[DFT (LDA)] GeSi5 [P3m1]: θD from the mean sound velocity = 566.7 K
[HSE06@PBE] LiAgTaNbO6 [R3]: theoretical direct gap Eg,dir = 4.093 eV